When NiAg3 in Pnnm is calculated with DFT-PBE, the density of states N(E) averaged over approximately E_F ± 0.2 eV is 0.601 states/eV per atom.
When MoRe3 in No. 25 is calculated with SCAN, the density of states N(E) averaged over approximately E_F ± 0.2 eV is 0.975 states/eV per atom and the Fermi-surface average of v_F is 4.289 10⁵ m/s.
When PtNi3Si4 in No. 6 is calculated with WC, the density of states N(E) averaged over approximately E_F ± 0.2 eV is 0.280 states/eV per atom.
We ran revPBE on V4MoCAs4 in No. 156 and found that its density of states N(E) averaged over approximately E_F ± 0.2 eV is 0.481 states/eV per atom.
We ran DFT-PBEsol on TiMoCo in No. 46 ((100) biaxial strain, ε_∥ = +2.4%, ε_⊥ = 0) and found that its density of states N(E) averaged over approximately E_F ± 0.2 eV is 1.111 states/eV per atom, its ΔE vs. the undeformed cell is 23.57 meV/atom and its ⟨σ_∥⟩ (tension positive) is 10.79 GPa.
When TiTaRu2 in No. 123 is calculated with revPBE, the density of states N(E) averaged over approximately E_F ± 0.2 eV is 0.766 states/eV per atom and the Fermi-surface average of v_F is 3.476 10⁵ m/s.
We ran DFT-PBEsol on α-Ti in P63/mmc and found that its density of states N(E) averaged over approximately E_F ± 0.2 eV is 1.066 states/eV per atom and its Fermi-surface average of v_F is 2.733 10⁵ m/s.
When Eu2ZrTiO6 in P4/mmm is calculated with DFT-PBEsol (remark: doubtful), the density of states N(E) averaged over approximately E_F ± 0.2 eV is 0.553 states/eV per atom and the spin polarization around the Fermi energy is 79.36 %.
We ran r2SCAN+rVV10 on Pb2Si3C3Sn2 in No. 156 and found that its density of states N(E) averaged over approximately E_F ± 0.2 eV is 0.299 states/eV per atom.
When MoTi3Si4 in No. 47 is calculated with WC, the density of states N(E) averaged over approximately E_F ± 0.2 eV is 0.603 states/eV per atom.
When CdSn3O4 in No. 25 (P = 6 GPa) is calculated with DFT (LDA) (remark: doubtful), the density of states N(E) averaged over approximately E_F ± 0.2 eV is 0.141 states/eV per atom.
We ran DFT-PBEsol on Li2ScTaSe4 in No. 10 and found that its density of states N(E) averaged over approximately E_F ± 0.2 eV is 0.415 states/eV per atom.
We ran DFT-PBEsol on NiV2 in No. 225 and found that its density of states N(E) averaged over approximately E_F ± 0.2 eV is 1.820 states/eV per atom, its Fermi-surface average of v_F is 2.450 10⁵ m/s, its C11 is 199.9 GPa, its C12 is 161.0 GPa and its C44 is -8.27 GPa.
When ordered Si0.5Ge0.5 in No. 194 is calculated with DFT (r2SCAN) (remark: doubtful), the density of states N(E) averaged over approximately E_F ± 0.2 eV is 0.322 states/eV per atom.
When Na2BaNBr in No. 123 ((110) biaxial strain, ε = +3%) is calculated with PBE+D3(BJ), the density of states N(E) averaged over approximately E_F ± 0.2 eV is 0.276 states/eV per atom.
We ran DFT (r2SCAN) on Al4AsSb3 in Cmmm (at 4 GPa) and found that its density of states N(E) averaged over approximately E_F ± 0.2 eV is 0.412 states/eV per atom.